Computed values

| Compound | Case | Method | Remark | Result |
|---|---|---|---|---|
| amorphous In-Ga-Zn-O (In:Ga:Zn = 1:2:1) | O atom (bonded to 2 Ga and 1 Zn; 3.10 Å from the defect) at an O vacancy holding one H (charge -1; as H on metal; the missing O was bonded to 1 In and 2 Ga; nearest metals Ga at 1.9 Å, In at 2.5 Å, Ga at 2.7 Å, In at 3.0 Å and In at 3.6 Å) | HSE06 on r2SCAN geometries | such values missed their lab check; a learned potential made the glass; metals trap two of the electrons, and in HSE06 such forms are almost never as stable as charge +1; includes a lasting rearrangement of the glass | ¹⁷O quadrupolar coupling constant C_Q 5.58 MHz |
| bare Si(100), with buckled dimers (p(2×2)) | F atom (bonded to Si of the surface; F-surface Si 1.60 Å) of reacted NF3 (split into N (on Si) and 3 × F (on Si)), coverage 0.85 per nm² | r2SCAN ΔSCF on r2SCAN+rVV10 geometries | not checked against measurements; other products may be lower | F 1s core-electron binding energy shift (ΔCEBE) relative to F bound to N in an isolated NF3 molecule -4.31 eV; initial-state contribution to the F 1s core-level shift relative to F bonded to N in gas-phase NF3 -2.29 eV; screening contribution to the F 1s binding energy shift with respect to F bound to N in gaseous NF3 -2.02 eV |
| the reaction BHOC(CH3)(CHC(CH3)(O))* → acac* + BH* on Mo(321) | acac: acetylacetonate | optB88-vdW//rev-vdW-DF2 | not checked against measurements | reaction energy for separately adsorbed reactants and products -0.34 eV |
| amorphous Si3N4 with 4.3 NH2 and 4.3 NH per nm² | reaction N-H* + HfCl4 → N-HfCl3* + HCl at a full inhibitor layer of methanesulfonic acid (bound by MeSO3H + NH2* → CH3SO3* + NH3; 3.4 per nm²), less one molecule per cell,, 1.16 nm² cell, gas at 10 Pa | transition-state theory on ωB97M-V//r2SCAN+rVV10 | not checked against measurements; an unconfirmed saddle; its edge-sharing tetrahedra may be unusually reactive; one patch of a glass that a learned potential made; the slab has a lower form; with estimated vibrations | log₁₀ of the net reaction rate per surface site (s⁻¹) at 150 °C, side reactions ignored -1.1; log₁₀ of the net reaction rate per surface site (s⁻¹) at 250 °C, side reactions ignored 0.6; log₁₀ of the net reaction rate per surface site (s⁻¹) at 350 °C, side reactions ignored 0.4 |